Mg2PbCl6 (P-31m, No. 162)
functional: hybrid DFT (HSE06)
computed Eg: 5.2 eV